First-principles data

Compound, Space group, Case, Theory, Remark, Result
ruthenium aluminide, Pm-3m, "vacancy-mediated migration of platinum, substitutional on the Al site, paired with V_Al", RPBE on r²SCAN geometries, "not checked against measurements; a lower, disordered structure isn't counted; a structure wasn't relaxed in its final electronic state; the vacancy wasn't relaxed in its final electronic state", "vacancy–solute binding energy, positive for attraction 0.56 eV"
amorphous InGaZnO4, -, "In atom (bonded to 4 O and 1 H; to 5 O without the defect; 1.89 Å from the defect) at an O vacancy holding one H (charge +1; as H on metal; the missing O was bonded to 2 In, 1 Ga and 1 Zn; nearest metals In at 2.0 Å, Zn at 2.1 Å, Ga at 2.2 Å, In at 2.8 Å and Zn at 3.2 Å)", DFT-r2SCAN, "such values missed their lab check, which had only other elements; a learned potential made the glass", ¹¹⁵In quadrupolar coupling constant C_Q -123 MHz; η (EFG) 0.33
monoclinic-phase HfO2(001) capacitor with TaC(001) electrodes, -, model's only Ta atom bonded to five C and one Hf in the electrode in a stack, PBEsol on r²SCAN geometries, atoms' shifts narrowly missed their lab check; one small model of the interface, initial-state ΔEB(Ta 4f) relative to the mean EB inside the electrode -0.35 eV
"dried a-SiO2 with strained, exposed Si atoms and 1.4 free OH groups per nm²", -, "surface Si atom (bonded to 4 O, and to O of the adsorbate; 1.5 Å below the adsorbate-free surface's top heavy atom) beside intact adsorbed acetic acid, adsorption density 0.69 nm⁻²", PBEsol ΔSCF on r²SCAN+rVV10 geometries, "its lab check passed, but had no case like this; one small patch, and a learned potential made the glass; the surface is metastable, as it has a lower form; at best metastable, as a reacted form is lower", Si 2p3/2 XPS peak position on a binding-energy scale zeroed at the adsorbate-free surface's vacuum level and calibrated with one measured line 109.41 eV; binding energy offset of the silicon 2p3/2 photoemission peak from the substrate's own peak 0.83 eV
"single HCl molecule on suspended graphene with one H-terminated nanopore (ten atoms of two adjacent rings missing, one H on each of 8 rim atoms)", -, -, r²SCAN+rVV10, -, "zero-point vibrational energy (ZPVE) correction at the penetration transition state, referenced to the free gas 0.041 eV"
Si(100)-2×1 with the dangling bond of every dimer atom saturated by one H, -, "etch step (*O)2(*SiH)SiF + HF(g) → (*O)(*SiH)SiF2 + *OH (HF breaking the Si-O back bond; O inserted in two of its back bonds), A_cell = 1.18 nm²", transition-state theory on HSE06-D3(BJ)//r²SCAN+rVV10 with a CCSD(T) cluster correction, r2SCAN+rVV10 missed its lab check on barriers, "log10 of the reaction rate per free site in s⁻¹ from the gas phase at 1 Torr and 25 °C -10.1; log10 of the reaction rate per free site in s⁻¹ from the gas phase at 1 Torr and 250 °C -4.7; log10 of the reaction rate per free site in s⁻¹ from the gas phase at 1 Torr and 600 °C -1.7; log10 of the forward rate constant (s⁻¹) at 25 °C, starting from the adsorbed reactant -5.3; log10 of the forward rate constant (s⁻¹) at 250 °C, starting from the adsorbed reactant 2.0; log10 of the forward rate constant (s⁻¹) at 600 °C, starting from the adsorbed reactant 5.9"
the gas-phase ion-pair formation e⁻ + SO2(OH) → SO(OH)⁺ + O⁻ + e⁻, -, -, CCSD(T)//ωB97X-D3(BJ), not checked against measurements, thermodynamic threshold (T = 0 K) 11.09 eV
N_O defect in a-Ga-Zn-O (Ga/Zn = 1/5), -, "averaged over 5 sites with the defect anion coordinated by 1 Ga and 3 Zn, EF at the CBM, referenced to ½N2 and ½O2", DFT-HSE06, "a learned potential made the glass; not checked against measurements, and a related check on crystals missed", defect formation energy E^f[X^q] for q = -1 3.76 eV
Y in place of Hf paired with a vacancy of O at the 180° domain wall on (010) in polar orthorhombic (Pca21) HfO2, -, "with the tetragonal pattern kept and the polar layers in register, charge +1, defect at (0, 0, 0) and (0.25, -0.25, 0.25) of the non-polar parent's cell, 3-fold O site, one defect per 53 Å² of wall", r²SCAN+rVV10, -, "shortest yttrium bond at the most stable domain-wall position 2.14 Å; Y Bader charge at the energetically favored wall site 2.24 e; smallest Y bond length, lower-energy domain 2.11 Å; Bader partial charge of the yttrium atom in its preferred domain 2.22 e"
a-Si4O5N2, -, "one NO molecule, at the bottleneck of one cell, ring of 7 Si, 3 N and 4 O atoms, centered 2.13 Å from the nearest atom of the unperturbed glass, shortest contact N–O 2.39 Å", r²SCAN+rVV10, not checked against measurements; a learned potential made the glass; the search can miss sites where the gas takes an electron or reacts, "gas permeation barrier, taken as the maximum insertion energy along the easiest path through the glass with respect to the free gas 1.64 eV; bottleneck energy of the easiest diffusion path through the glass, relative to the most stable site 1.92 eV; zero-point energy correction to the permeation barrier 0.06 eV"
splitting of a free NbO2Br molecule into neutral NbOBr and O fragments, -, -, B2GP-PLYP-D3(BJ)//ωB97X-D3(BJ), not checked against measurements, bond dissociation energy at 0 K 6.91 eV
"Si(SiH3)(OH)2-SiH3 + H2O (aqueous Si–Si cleavage assisted by H2NCH2CH2NH2, Si cluster model)", -, "3 added explicit waters, c(etchant) = 1 mol/L, along the associative path", ωB97M-V/SMD//B3LYP-D4, this method missed its lab check, "effective activation Gibbs energy at 25 °C (maximum rise above the lowest preceding minimum, reactants included) 52.5 kJ/mol; lg(k/s⁻¹) per bond from Eyring theory at 25 °C and c(etchant) = 1 mol/L 3.6; log_10 of the per-bond second-order Eyring rate constant (M⁻¹ s⁻¹) at 25 °C in the dilute limit 3.6"
two-layer vdW heterostructure stacked AbA BcB with WSe2 beneath WSSe (Se-W-S from the bottom), -, "site letters run upward, cations lowercase and anions uppercase, layers constrained to equal in-plane lattice constants", HSE06-D3(BJ) on r²SCAN+rVV10 geometries, not checked against measurements, "Δφ (electrostatic potential in vacuum, above minus below) -771.2 mV"
non-crystalline In–Ga–Zn oxide with [In]:[Ga]:[Zn] = 2:1:1, -, "In atom (bonded to 6 O at 2.08 to 2.36 Å), melt-quench model no. 1, without defects", HSE06 on r²SCAN geometries, "such values missed their lab check, which had only other elements; a learned potential made the glass", ¹¹⁵In quadrupolar coupling constant C_Q 285 MHz
substitutional S on Al sites at the RuAl(110)/TiN(111) interface (N-terminated TiN), -, "1.64 nm² of interface per solute atom, surface cell ratio 13:21, relative rotation 11.3°, residual TiN strain 1.7% / -1.2%", DFT-r2SCAN, "not checked against measurements; an idealized interface, with no sites tried inside the TiN; the host has moments that may be an artifact", "free-surface segregation energy from a substitutional site in bulk RuAl (negative if bound), solute on the RuAl fracture surface -1.39 eV"
N adatom on free-standing monolayer 2H-MoSe2, -, -, DFT-HSE06, "the same atoms are lower as another defect; the spin is unsure; such sites, shapes and spins missed their lab check", N_↑ − N_↓ (q = +1) 0.0 μB